Computed values

At the DFT-r2SCAN level, Li4Sc3PuS8 (space group R-3m) shows an E above hull of 21 meV atom⁻¹, an energy of cohesion of 4.81 eV atom⁻¹, a theoretical density of 3.66 g/cc and an E_form (SOC) of -1.974 eV atom⁻¹. At the r2SCAN+rVV10 shifted to the HSE06 gap level, Bi4S7Sr (space group Cm) shows a calculated absorption threshold measured from the band-gap energy of 0.58 eV, an E_onset (direct absorption, α = 10/μm) of 2.59 eV, a direct absorption coefficient at 589 nm of 0.75 per μm and a theoretical maximum power conversion efficiency of a 0.5 μm thick solar cell from direct absorption of 17.5 %. According to DFT-r2SCAN, IrNiRu (space group Imm2) has a Drude plasma energy ħΩ_p of 5.97 eV, a Fermi-surface rms average of v_F of 4.50 ×10⁵ m/s, an electrical resistivity times electron MFP of 6.62 ×10⁻¹⁶ Ω m², a lowest Drude plasma frequency of 5.40 eV, an ω_p,max of 6.60 eV and a best-axis ρλ of 5.62 ×10⁻¹⁶ Ω m². At the DFT-r2SCAN level, CuMg2Sc (space group I4/mmm) shows a NN Sc–Cu separation of 2.71 Å, a NN Mg–Cu separation of 2.76 Å and a shortest Mg–Mg distance of 3.16 Å. At the DFT-r2SCAN level, CoNi3Sc2 (space group R-3m) shows a site-resolved magnetic moment (Sc) of -0.19 μ_B, a site-resolved magnetic moment (Co) of 1.37 μ_B and a site-resolved magnetic moment (Ni) of 0.23 μ_B. According to DFT-r2SCAN, Cu5Pd6Si (space group Cmmm) has a reflectance (λ = 450 nm) of 52 %, a reflectance (λ = 550 nm) of 60 %, a reflectance (λ = 633 nm) of 64 % and a reflectance (λ = 650 nm) of 65 %. At the DFT-r2SCAN level, FeIr5 (space group Cm) shows an elastic constant C44 of 158 GPa, an elastic constant C55 of 146 GPa, an elastic constant C66 of 127 GPa, an elastic constant C15 of -36.1 GPa, an elastic constant C25 of -4.2 GPa and an elastic constant C35 of 32.8 GPa. According to DFT-r2SCAN, CoPdY2 (space group P4/mmm) has a CIE L* of 75, an a* coordinate in CIELAB color space of 1, a CIELAB b* of 1 and a chroma C* of 2.